## Be₂YN₂Br (P6̄m2, No. 187), (112̄0) facet, 6.3 Å film
r²SCAN results
remark: doubtful: it includes the strain energy of another functional's geometry
surface energy: -0.67 J/m²

## beta-diantimony tetroxide, (100) facet, 8.7 Å film
SevenNet-0 (machine-learned potential) results
surface energy: 0.88 J/m²

## TiGeSi (F222, No. 22), (110) facet, 8.4 Å film
r²SCAN results
surface energy: 1.96 J/m²

## Cu₂NI (I4̄m2, No. 119), (100) facet, 3.5 Å film
PET-OMAD-S (machine-learned potential) results
surface energy: 0.43 J/m²

## Al₂B₃N₅ (C2, No. 5), (100) facet, 9.4 Å film
GGA-PBE results
remark: doubtful: it includes the strain energy of another functional's geometry
surface energy: 2.29 J/m²

## alpha-nickel monosulfide, (112̄0) facet, 8.5 Å film
GGA-PBEsol results
surface energy: 0.66 J/m²

## GeSi₂N₄ (P2₁/m, No. 11), (010) facet, 5.9 Å film
LDA results
remark: doubtful: it includes the strain energy of another functional's geometry
surface energy: 2.78 J/m²

## VW3 (Cmmm), (010) surface, 4.4 Å film
r2SCAN+SOC results
remark: doubtful: it includes the strain energy of another functional's geometry
surface energy: 3.37 J/m²

## orthorhombic nickel monosilicide (Pnma, No. 62), (001) facet, 11.3 Å film
LDA results
surface energy: 2.35 J/m²

## Cd (Fm-3m), (111) surface, 17.7 Å film
GGA-PBEsol results
remark: doubtful
surface energy: 0.49 J/m²
experimental value: Cd (phase not stated): mean surface energy 0.675 J/m² (563 to 573 K)

## Cu₂InAlO₄ (C2/m, No. 12), (010) facet, 4.6 Å film
SevenNet-l3i5 (machine-learned potential) results
surface energy: 0.89 J/m²

## CdHgZnS₃ (P3m1, No. 156), (112̄0) facet, 6.1 Å film
PET-MAD-S 1.6 (machine-learned potential) results
surface energy: 0.39 J/m²

## PdNiGeSi (P2₁/m, No. 11), (001) facet, 12.0 Å film
GGA-PBE results
remark: doubtful: it includes the strain energy of another functional's geometry
surface energy: 1.17 J/m²

## lanthanum dodecaboride (Fm3̄m, No. 225), (001) facet, 3.8 Å film
PBE+D3 results
surface energy: 3.55 J/m²

## anti-rutile dititanium nitride, (001) facet, 4.5 Å film
r²SCAN results
surface energy: 2.83 J/m²

## hafnia (P4₂/nmc, No. 137), (100) facet, 5.3 Å film
MS2 results
remark: doubtful: it includes the strain energy of another functional's geometry
surface energy: 1.95 J/m²

## MgZnO₂ (P3m1, No. 156), (112̄0) facet, 4.9 Å film
GGA-PBEsol results
remark: doubtful: it includes the strain energy of another functional's geometry
surface energy: 1.42 J/m²

## SiO2 (Pna21), (010) surface, 10.6 Å film
GGA-PBEsol results
surface energy: 2.02 J/m²
experimental value: SiO2 (phase not stated): mean surface energy 0.3 J/m²

## InGa₄Sb₅ (R3m, No. 160), (112̄0) facet, 8.8 Å film
PET-OMat-S (machine-learned potential) results
surface energy: 0.40 J/m²

## hcp strontium (P6₃/mmc, No. 194), (101̄0) facet, 14.5 Å film
SevenNet-l3i5 (machine-learned potential) results
surface energy: 0.11 J/m²

## tetragonal SrHfO3 (I4/mcm), (100) surface, 5.7 Å film
GGA-PBEsol results
surface energy: 1.19 J/m²

## Ti₂SiGe (C2/m, No. 12), (010) facet, 3.6 Å film
GGA-PBEsol results
surface energy: 1.84 J/m²

## Pd2GeSi (Pmn21), (100) surface, 3.4 Å film
GGA-PBEsol results
remark: doubtful: it includes the strain energy of another functional's geometry
surface energy: 1.39 J/m²

## AgCoAl (I4mm, No. 107), (110) facet, 10.2 Å film
MACE-MPA-0 (machine-learned potential) results
surface energy: 1.39 J/m²

## W₃Mo₄ (C2/m, No. 12), (110) facet, 4.3 Å film
r²SCAN results
remark: doubtful: it includes the strain energy of another functional's geometry
surface energy: 3.25 J/m²

## Zr₂Ti₃N₅ (C2/m, No. 12), (001) facet, 19.5 Å film
GGA-PBE results
remark: doubtful: it includes the strain energy of another functional's geometry
surface energy: 1.83 J/m²

## antimony arsenide (R3m, No. 160), (112̄0) facet, 6.1 Å film
r²SCAN results
surface energy: 0.51 J/m²

## V₂CSi (R3̄m, No. 166), (112̄0) facet, 4.3 Å film
GGA-PBE results
remark: doubtful: it includes the strain energy of another functional's geometry
surface energy: 2.31 J/m²

## alpha-cristobalite-like CO2 (P41212), (100) surface, 6.1 Å film
LDA results
remark: doubtful: it includes the strain energy of another functional's geometry
surface energy: 0.43 J/m²

## tantalum tetratelluride (P4/mcc, No. 124), (110) facet, 9.2 Å film
GGA-PBEsol results
surface energy: 0.23 J/m²

## CuPt-ordered InGaSb₂, (112̄0) facet, 9.1 Å film
GGA-PBE results
surface energy: 0.36 J/m²

## Ba₂S₃ (I4₁md, No. 109), (110) facet, 6.2 Å film
optB88-vdW results
remark: doubtful: it includes the strain energy of another functional's geometry
surface energy: 0.68 J/m²